Relaxed structures from a DFT study of F on O's site next to N on O's site in SnO (P4/nmm)

They can include metastable forms, forms that only their symmetry keeps from distorting, and reference structures, such as a clean host or a free molecule. Many lattices were held, and may come from another functional. Learned potentials proposed many of the starting structures, and made any amorphous part.

A supercell with the defect (1 F, 1 N, 34 O and 36 Sn atoms), relaxed in r2SCAN:
72
Lattice="-3.8079 3.8079 -9.8774 11.4238 0 0 -3.8079 -11.4238 0" pbc="T T T"
O 0.993 -4.755 -9.872
O 4.677 -4.821 -9.864
O 2.79 0.921 -9.873
O 4.706 2.811 -9.875
O -4.716 -6.603 -9.801
O -2.786 -0.881 -9.802
O 6.69 0.987 -9.808
O 0.975 2.872 -9.815
Sn -2.838 -6.757 -8.662
Sn -6.683 -6.68 -8.716
Sn 0.945 -6.701 -8.722
Sn 0.949 -2.852 -8.728
Sn 4.822 -2.829 -8.725
Sn -2.923 -2.733 -8.686
Sn 0.922 0.913 -8.726
Sn 4.751 0.935 -8.716
Sn -2.818 1.021 -8.727
Sn -0.966 -8.582 -6.079
Sn 2.855 -8.562 -6.115
Sn -4.744 -8.547 -6.079
Sn 2.845 -4.764 -6.093
Sn 6.659 -4.765 -6.085
Sn -0.94 -4.742 -6.087
Sn -0.956 -0.967 -6.099
Sn 6.67 -0.957 -6.094
Sn 2.856 -0.944 -6.114
O 0.941 -8.58 -4.97
O 4.777 -8.548 -4.961
O -0.956 -6.666 -4.952
O 6.647 -2.865 -4.953
O 2.864 -2.841 -4.971
O 0.946 -0.953 -4.965
O 4.778 -0.936 -4.953
O -0.964 0.955 -4.974
O 6.683 0.964 -4.967
O -2.858 -8.567 -4.895
O 2.839 -6.684 -4.935
O 6.677 -6.648 -4.898
O -2.849 -4.757 -4.943
O 0.963 -4.754 -4.9
O 4.745 -4.78 -4.935
O -0.95 -2.852 -4.908
O 8.561 -0.962 -4.928
O 2.843 0.949 -4.919
Sn 0.943 -6.675 -3.787
Sn 4.748 -6.665 -3.785
Sn -2.839 -6.648 -3.776
Sn -2.86 -2.863 -3.77
Sn 0.962 -2.84 -3.775
Sn 4.749 -2.85 -3.801
Sn 0.941 0.933 -3.782
Sn 4.766 0.959 -3.791
Sn 8.571 0.955 -3.813
Sn 3.008 -8.567 -1.206
Sn 6.661 -8.572 -1.154
Sn -1.108 -8.508 -1.172
Sn 2.837 -4.769 -1.159
Sn 6.66 -4.768 -1.16
Sn 10.455 -0.989 -1.154
Sn 2.886 -0.886 -1.159
Sn -0.937 -4.813 -1.136
Sn 6.65 -0.972 -1.145
F 1.012 -8.655 -0.074
O 2.887 -2.804 -0.067
O 0.987 -0.907 -0.053
O 6.61 -10.53 -0.013
O 2.861 -10.436 -0.014
N -0.922 -6.697 -0.006
O 2.8 -6.737 -0.023
O 6.671 -6.641 -0.019
O 4.704 -4.8 -0.012
O 8.559 -4.706 -0.023

A supercell with the defect (1 F, 1 N, 34 O and 36 Sn atoms), relaxed in HSE06:
72
Lattice="-3.8079 3.8079 -9.8774 11.4238 0 0 -3.8079 -11.4238 0" pbc="T T T"
O 0.995 -4.752 -9.868
O 4.677 -4.821 -9.862
O 2.789 0.921 -9.872
O 4.706 2.809 -9.874
O -4.719 -6.609 -9.802
O -2.787 -0.881 -9.806
O 6.69 0.988 -9.809
O 0.975 2.872 -9.82
Sn -2.842 -6.766 -8.672
Sn -6.681 -6.682 -8.723
Sn 0.946 -6.703 -8.726
Sn 0.95 -2.848 -8.733
Sn 4.826 -2.825 -8.729
Sn -2.926 -2.724 -8.694
Sn 0.923 0.914 -8.733
Sn 4.754 0.935 -8.723
Sn -2.821 1.019 -8.734
Sn -4.744 -8.55 -6.072
Sn -0.965 -8.582 -6.071
Sn 2.856 -8.561 -6.106
Sn 2.847 -4.764 -6.086
Sn 6.659 -4.763 -6.078
Sn -0.942 -4.744 -6.082
Sn -0.955 -0.967 -6.093
Sn 6.669 -0.956 -6.086
Sn 2.855 -0.944 -6.106
O 0.941 -8.58 -4.969
O 4.779 -8.548 -4.961
O -0.957 -6.667 -4.953
O 6.646 -2.864 -4.952
O 2.865 -2.841 -4.97
O 0.945 -0.953 -4.963
O 4.779 -0.935 -4.954
O -0.964 0.955 -4.973
O 6.685 0.964 -4.968
O -2.86 -8.567 -4.897
O 2.84 -6.684 -4.934
O 6.678 -6.647 -4.901
O -2.85 -4.757 -4.944
O 0.963 -4.756 -4.905
O 4.746 -4.78 -4.935
O -0.951 -2.853 -4.912
O 8.56 -0.962 -4.93
O 2.842 0.95 -4.917
Sn 0.943 -6.674 -3.796
Sn 4.751 -6.665 -3.792
Sn -2.84 -6.648 -3.786
Sn -2.858 -2.862 -3.779
Sn 0.96 -2.843 -3.785
Sn 4.75 -2.848 -3.808
Sn 0.94 0.933 -3.788
Sn 4.766 0.959 -3.798
Sn 8.572 0.954 -3.82
Sn 3.013 -8.566 -1.194
Sn -1.113 -8.504 -1.164
Sn 2.839 -4.77 -1.152
Sn 6.66 -4.767 -1.152
Sn 2.882 -0.89 -1.153
Sn 6.662 -8.568 -1.144
Sn -0.942 -4.816 -1.133
Sn 6.654 -0.971 -1.138
Sn 10.454 -0.987 -1.146
F 1.012 -8.659 -0.072
O 2.887 -2.804 -0.064
O 0.985 -0.909 -0.051
O 6.609 -10.53 -0.012
O 2.867 -10.438 -0.012
N -0.926 -6.694 -0.007
O 2.803 -6.735 -0.021
O 6.671 -6.638 -0.017
O 4.703 -4.798 -0.01
O 8.559 -4.704 -0.023

A supercell with the defect (1 F, 1 N, 34 O and 36 Sn atoms), relaxed in PBEsol:
72
Lattice="-3.8079 3.8079 -9.8774 11.4238 0 0 -3.8079 -11.4238 0" pbc="T T T"
O 0.999 -4.75 -9.861
O 2.785 0.917 -9.866
O 4.705 2.804 -9.872
O -4.72 -6.6 -9.791
O 4.671 -4.819 -9.845
O -2.786 -0.882 -9.792
O 6.695 0.986 -9.8
O 0.974 2.873 -9.806
Sn -2.836 -6.751 -8.651
Sn -6.689 -6.69 -8.705
Sn 0.946 -6.704 -8.713
Sn 0.945 -2.845 -8.718
Sn 4.823 -2.824 -8.715
Sn -2.925 -2.74 -8.679
Sn 0.911 0.909 -8.721
Sn 4.75 0.932 -8.702
Sn -2.809 1.028 -8.721
Sn -0.973 -8.586 -6.084
Sn 2.857 -8.562 -6.13
Sn -4.736 -8.54 -6.087
Sn 2.844 -4.767 -6.102
Sn 6.659 -4.766 -6.091
Sn -0.935 -4.738 -6.095
Sn -0.961 -0.975 -6.112
Sn 6.672 -0.959 -6.1
Sn 2.862 -0.938 -6.126
O 0.939 -8.585 -4.981
O 4.784 -8.542 -4.968
O -0.957 -6.666 -4.961
O 6.643 -2.87 -4.952
O 2.867 -2.836 -4.981
O 0.946 -0.955 -4.977
O -0.964 0.954 -4.988
O 6.69 0.969 -4.97
O -2.859 -8.567 -4.881
O 2.836 -6.691 -4.938
O 6.681 -6.642 -4.889
O -2.846 -4.755 -4.948
O 0.969 -4.753 -4.894
O 4.74 -4.786 -4.934
O -0.949 -2.852 -4.901
O 8.56 -0.967 -4.92
O 4.784 -0.93 -4.948
O 2.84 0.947 -4.91
Sn 0.941 -6.68 -3.783
Sn 4.746 -6.667 -3.776
Sn -2.833 -6.641 -3.763
Sn -2.86 -2.868 -3.758
Sn 4.746 -2.85 -3.795
Sn 0.967 -2.834 -3.77
Sn 0.934 0.925 -3.773
Sn 4.769 0.964 -3.784
Sn 8.577 0.959 -3.81
Sn 3.016 -8.567 -1.216
Sn 6.663 -8.566 -1.155
Sn -1.117 -8.512 -1.174
Sn 2.828 -4.776 -1.172
Sn 6.66 -4.766 -1.168
Sn 10.451 -0.996 -1.164
Sn 2.891 -0.876 -1.171
Sn -0.931 -4.808 -1.139
Sn 6.647 -0.975 -1.148
F 1.009 -8.658 -0.094
O 2.885 -2.802 -0.086
O 0.988 -0.906 -0.065
O 6.607 -10.534 -0.021
O 2.865 -10.435 -0.016
N -0.925 -6.698 -0.01
O 2.796 -6.74 -0.017
O 6.674 -6.633 -0.013
O 4.698 -4.803 -0.024
O 8.565 -4.702 -0.025

A supercell with the defect (1 F, 1 N, 34 O and 36 Sn atoms), relaxed in RPBE:
72
Lattice="-3.8079 3.8079 -9.8774 11.4238 0 0 -3.8079 -11.4238 0" pbc="T T T"
O -1.025 -2.973 -9.867
O 2.756 0.902 -9.86
O -4.734 -6.58 -9.767
O 4.649 -4.816 -9.795
O 1.03 -4.735 -9.842
O 6.72 0.994 -9.766
O 0.973 2.897 -9.77
O -2.772 -0.897 -9.728
Sn 0.954 -6.709 -8.693
Sn 4.726 -6.704 -8.672
Sn 0.953 -2.84 -8.681
Sn 4.829 -2.801 -8.692
Sn 0.889 0.899 -8.703
Sn 4.75 0.929 -8.675
Sn -2.783 1.046 -8.69
Sn -2.833 -6.706 -8.632
Sn -2.934 -2.787 -8.649
Sn 2.866 -8.567 -6.16
Sn 2.863 -0.924 -6.158
Sn -0.998 -8.599 -6.107
Sn -4.722 -8.525 -6.11
Sn 2.837 -4.772 -6.116
Sn 6.642 -4.766 -6.128
Sn -0.911 -4.724 -6.123
Sn -0.976 -0.997 -6.137
Sn 6.676 -0.952 -6.11
O 0.922 -8.602 -5.017
O 4.809 -8.53 -4.973
O -0.955 -6.66 -4.986
O -2.842 -4.739 -4.995
O 6.623 -2.879 -4.958
O 2.876 -2.819 -5
O 0.936 -0.961 -5.007
O -0.968 0.944 -5.026
O 6.713 0.984 -4.953
O 2.827 -6.716 -4.931
O 6.689 -6.62 -4.877
O 0.985 -4.752 -4.855
O 4.718 -4.795 -4.928
O -0.938 -2.86 -4.867
O 8.556 -0.986 -4.892
O 4.792 -0.906 -4.937
O 2.822 0.942 -4.888
O -2.87 -8.564 -4.841
Sn 0.934 -6.702 -3.762
Sn 4.738 -2.847 -3.772
Sn 4.77 0.981 -3.753
Sn 8.598 0.962 -3.785
Sn 4.749 -6.669 -3.746
Sn -2.826 -6.614 -3.745
Sn -2.867 -2.889 -3.729
Sn 0.982 -2.82 -3.735
Sn 0.913 0.907 -3.747
Sn 3.05 -8.562 -1.255
Sn 6.675 -8.557 -1.167
Sn -1.156 -8.519 -1.204
Sn -0.901 -4.803 -1.151
Sn 2.806 -4.801 -1.187
Sn 6.655 -4.76 -1.203
Sn 6.632 -0.975 -1.162
Sn 10.452 -1.014 -1.195
Sn 2.903 -0.854 -1.201
F 0.987 -8.686 -0.258
O 8.583 -4.676 -0.053
O 2.89 -2.798 -0.13
O 1 -0.897 -0.091
O 6.6 -10.554 -0.041
O 2.886 -10.415 -0.024
N -0.926 -6.707 -0.023
O 6.693 -6.603 -0.004
O 4.671 -4.825 -0.037
O 8.499 -1.026 0.001
